Computed values

Task: estimate the r²SCAN result for PbLuCuS3 (space group Cmcm, No. 63).
Answer: calculated min. direct gap 1.96 eV